Task: estimate the TASK result for a near-interface In vacancy with 2 incorporated H atoms in an amorphous Al2O3/bixbyite In2O3(001) stack (in the bixbyite In2O3 region, d = 3.7 Å from interface 1) (remark: one site in one model; shallow levels aren't counted).
Answer: stable charge with the Fermi level at the VBM of bixbyite In2O3 2 e and stable charge with the Fermi level at the CBM of bixbyite In2O3 -1 e